DFT results

CuAu-I ordered InGaAs2 in P-4m2, Sn on In's site next to interstitial H, an ordered alloy by hybrid DFT (HSE06) → (+2/0) level relative to the valence band maximum 0.50 eV, (+2/0) level's depth below the conduction band minimum 0.13 eV